DFT results

With hybrid DFT (HSE06), we obtain for an O vacancy near the interface of a SiO2 layer on top of Si3N4 (layer: amorphous SiO2, distance from interface 1: 2.7 Å, bonded atoms: 2 Si) (remark: one site in one model; this method missed its lab check; includes rebonding) an ε_vert(+1→0) − E_VBM(a-Si3N4) of 3.98 eV, an E_relax after vertical transition (+1 → 0) of 2.87 eV and a mass-weighted atomic displacement on charge capture or emission, ΔQ (+1/0) of 13.2 amu^½ Å.